monoclinic gallia, Cl_{O} center, O site (CN = 3, two octahedral Ga neighbors), defect charge +1, defect density 1e20 cm^-3, carrier scattering of phonons excluded, mean over crystal directions
functional: r2SCAN + T-matrix and Boltzmann transport
remark: this method missed its lab check on dopants that give free carriers; the defect's scattering is probably a little low; probably a little high, from the phonon mesh
reduction of the lattice thermal conductivity at 300 K: 11 %
added thermal resistivity at 300 K: 6.4 m K/kW

Cu₂O(100) with 5.6 bridging OH/nm² (model of native copper oxide), reaction O-H* + MoOF4 → O-MoF4(OH)*, 1.43 nm² of surface per supercell
functional: r2SCAN+rVV10
Bader charge of the reacting H atom at the transition state: 0.63 e
Bader charge of the reacting Mo atom at the transition state: 2.77 e

reaction Ni(dmap)* + H* → Ni* + Hdmap* on Si-terminated NiSi2(111), Hdmap: 1-dimethylamino-2-propanol, dmap: 1-dimethylamino-2-propoxide
functional: rev-vdW-DF2
remark: this method missed its lab check; the saddle is only one stage's, and another may be higher; DFT didn't follow the whole path
activation barrier from the separately adsorbed reactants: 2.00 eV

pristine TiN(100), reaction SiMe2(NMe2)2 → SiMe2(NMe2)* + NMe2* (SiMe2(NMe2)2 = bis(dimethylamino)dimethylsilane), 1.16 nm² of surface per supercell
functional: rev-vdW-DF2//r2SCAN+rVV10
remark: not checked against measurements
reaction energy (from the separated reactants to the adsorbed products, with the surface annealed): -1.19 eV

Pt(CO) adsorbed at the (011) face of PtSi with Si termination (axis convention b < a < c)
functional: r2SCAN+rVV10//rev-vdW-DF2
remark: the same calculation in rev-vdW-DF2 missed its lab check
formation energy (against Pt(s), CH4(g), H2O(g) and H2(g)): 1.29 eV

dissociative ionization of gaseous SbOBr₂ into SbOBr + Br⁺ + 2 e⁻ by electron impact
functional: B2GP-PLYP-D3(BJ)//ωB97X-D3(BJ)
remark: not checked against measurements
thermochemical threshold energy at 0 K: 12.64 eV

MoOI2 adsorbed on Mo(110) precovered with 8.0 O per nm², 1.12 nm² cell
functional: rev-vdW-DF2
remark: the layer rearranges into a higher form than its reference, and a lower one may exist
shortest bond from adsorbate Mo to surface Mo: 2.48 Å
shortest bond from adsorbate I to surface Mo: 2.92 Å
shortest bond from adsorbate O to surface Mo: 2.08 Å
longest Mo-I bond length within the adsorbate: 3.01 Å
Mo-O bond length within the adsorbate: 2.09 Å

AlCl₃ adsorbed on the clean In₀.₅Ga₀.₅As(110) surface, coverage 0.69 × 10¹⁴ cm⁻², molecular state
functional: rev-vdW-DF2//r2SCAN+rVV10
remark: the same calculation in r2SCAN+rVV10 missed its lab check; the alloy is an ordered stand-in
adsorption energy (against half a free Al2Cl6 molecule): -1.28 eV

freestanding polar orthorhombic (Pmn2_1) HfO₂ (101) slab with 6 cation layers, planes indexed in a 3.4 Å × 5.1 Å × 3.8 Å cell, F⁻ adsorbates (positive face) and O-site F (negative face), each at a coverage of 1 per 26 Å² cell
functional: HSE06 on r2SCAN+rVV10 geometries
remark: not checked against measurements; it may have no barrier to the lower form; only metastable; the k-mesh can miss a band edge
ionisation energy (polarization's positive face): 7.67 eV
ionisation energy (polarization's negative face): 7.58 eV
electron affinity (polarization's positive face): 2.95 eV
electron affinity (polarization's negative face): 2.86 eV
theoretical band gap (counting any surface states): 4.72 eV

hydroxylated α-quartz SiO₂(0001) with 9.7 geminal silanols per nm², etch step (*O)2SiF2 + HF(g) + H2O(g) → (*O)SiF3 + *OH + H2O(g) (HF breaking the Si-O back bond, with H2O as the proton's relay), periodic surface cell, 1.44 nm² in area
functional: ωB97M-V//r2SCAN+rVV10
remark: r2SCAN+rVV10 missed its lab check on barriers; a higher saddle may lie on the way; a lower path may exist; the saddle covers only a later part of the step; the saddle covers only part of the step
reverse barrier (from the adsorbed products): 0.56 eV

Y–O bond cleavage in Y(OH)₂(H₂O)-OY(OH)₂(H₂O) (a cluster model of Y₂O₃) by HF together with H₃O⁺ in aqueous solution, explicit solvation by 3 extra waters, 1 molar etchant in preassociated form, bond from metal to entering group formed first
functional: ωB97M-V/SMD//B3LYP-D4
remark: this method missed its lab check; includes the metal's uptake of water; the metal may hold too few waters; forms with a further bridge, which can be much lower, were left out
electronic energy of the reactant complex relative to the separated reactants: -286.5 kJ/mol
electronic energy of the first transition state relative to the separated reactants (Y-F forms): -272.2 kJ/mol
electronic energy of the first intermediate relative to the separated reactants (with the bond whole and a new group other than water on the metal): -298.9 kJ/mol
electronic energy of the second transition state relative to the separated reactants (2 H transfers): -257.0 kJ/mol
electronic energy of the second intermediate relative to the separated reactants (with the bond whole and a new group other than water on the metal): -271.0 kJ/mol
electronic energy of the third transition state relative to the separated reactants (Y-O breaks): -259.8 kJ/mol

amorphous InGaZnO₄ quenched at 270 K/ps, H atom (neighbours Zn at 1.55 Å (which has 2 O); nearest O at 2.62 and 2.65 Å) at interstitial H (charge -1; as H on metal; nearest metals Zn at 1.6 Å, Ga at 2.4 Å, Ga at 2.6 Å, Zn at 3.3 Å and Zn at 3.4 Å)
functional: LAK on r2SCAN geometries
remark: such values missed their lab check, which had only other elements; a learned potential made the glass; usually not the lowest form at this charge; includes a lasting rearrangement of the glass
quadrupole coupling C_Q of ²H: 0.069 MHz
field-gradient asymmetry η: 0.13

the gas-phase dissociation Mo(EtCp)(CO)2(NO) → Mo(EtCp)(CO)2 + NO
functional: r2SCAN-D4//ωB97X-D3(BJ)
remark: not checked against measurements
bond dissociation energy at 0 K: 3.78 eV

amorphous oxide with a metal composition of In:Ga:Zn = 2:1:2, O atom (bonded to 3 In at 2.05 to 2.10 Å), quenched, defect-free, sample ID 3
functional: r²SCAN
remark: such values missed their lab check; a learned potential made the glass
quadrupole coupling C_Q of ¹⁷O: 6.68 MHz
field-gradient asymmetry η: 0.11

cubic aluminum antimonide (space group F-43m), Tiᵢ center
functional: HSE
remark: a lower state may be missing; a charge may not be stable; this method missed its lab check on levels
zero phonon line (electron capture at charge +2): 1.51 eV
relaxation energy (electron capture at charge +2): 0.10 eV
mean phonon energy (electron capture at charge +2): 34 meV
lower bound on the Huang Rhys factor (electron capture at charge +2): 3.0
classical barrier to nonradiative capture (electron capture at charge +2): 4.97 eV
emission peak if radiative (electron capture at charge +2): 1.41 eV

diffusion of the Co vacancy along the coincidence interface of B20 CoSi(001) with Ta-terminated WC-type TaN(0001), commensurate 8:21 interface supercell, rotated 0°, TaN strained -0.5%/-1.5%
functional: GGA-PBEsol
remark: the same calculation in r2SCAN missed its lab check; an idealized interface; not relaxed in its magnetic state; the interface was relaxed in a higher electronic state
segregation energy from the same defect in bulk CoSi (negative if bound): -0.45 eV

gaseous SnCl4, name: tin tetrachloride
functional: binary-encounter-Bethe (BEB) theory on Hartree-Fock orbitals with an ωB97M-V threshold
peak total electron-impact ionization cross section: 15.0 Å²

gas-phase reaction AsH2Me → AsH + CH4
functional: PBE0-D3(BJ)
magnitude of the transition state's imaginary frequency: 386 cm-1
As-H distance in the transition state (breaking bond): 1.658 Å
As-C distance in the transition state (breaking bond): 2.321 Å
C-H distance in the transition state (forming bond): 1.275 Å

the gas-phase dissociative electron attachment e⁻ + SH → S + H⁻
functional: B2GP-PLYP-D3(BJ)//ωB97X-D3(BJ)
remark: not checked against measurements
thermochemical threshold energy at 0 K: 3.02 eV

rock-salt lanthanum monoselenide (space group Fm-3m), geometry optimized at the r²SCAN level
functional: r2SCAN + SOC + Boltzmann transport with a constant relaxation time
remark: the same calculation in r2SCAN missed its lab check on Hall coefficients for a constant mean free path; without dispersion, so weakly bound layers or chains may lie too far apart
ordinary weak-field Hall coefficient at 295 K (negative if electron-like): -3.15 ×10⁻¹⁰ m³/C

otherwise H-terminated GaN(0001) with one Si atom substituted at the nearest equivalent top-layer site not bonded to the reaction site, reaction CH3* + H* → CH4(g) (recombinative desorption) at two neighbouring top atoms (Ga-CH3 and Ga-H), θ_H = 0.75 ML, cell area 1.05 nm²
functional: RPBE//r2SCAN+rVV10
remark: r2SCAN+rVV10 missed its lab check on barriers
activation barrier: 2.52 eV
reverse barrier (from the adsorbed products): 0.70 eV

hydroxylated α-Al₂O₃(0001) surface (15.3 bridging OH nm⁻²), reaction O-H* + Ta(NMe2)5 → O-Ta(NMe2)4* + HNMe2 (first ligand exchange), slab model with a 1.37 nm² lateral cell
functional: RPBE//r2SCAN+rVV10
remark: not checked against measurements; other bonds change too
reaction energy (from the separated reactants to the separated products): 1.35 eV

aluminum in place of an iridium atom in amorphous Ir₄₅Ta₅₅, average over sites
functional: PBEsol on r2SCAN geometries
remark: not checked against measurements; a learned potential made the glass; only 2 sites gave a value; sites were chosen for an easy hop of the host's atom
binding energy to a neighbouring Ir vacancy (positive if they attract): -0.29 eV
barrier to hop into a neighbouring Ir vacancy: 0.93 eV

I-loss channel forming CHFI⁻ in DEA to gaseous CHFI₂
functional: CCSD(T)//ωB97X-D3(BJ)
remark: not checked against measurements
thermochemical threshold energy at 0 K: 0.48 eV